{"compound": "otherwise H-passivated 4H-SiC(0001) surface with bilayer-high steps", "system": "reaction NH3(g) → NH2* + H* (dissociative adsorption; NH2 goes to the Si atom and H to the C atom) at an atom of a step's edge and a top atom bonded to it (bare C and bare Si), slab model with a 2.62 nm² lateral cell", "method": "r2SCAN+rVV10", "length of the newly formed N-Si bond in the product [angstrom]": 1.72, "length of the newly formed H-C bond in the product [angstrom]": 1.10}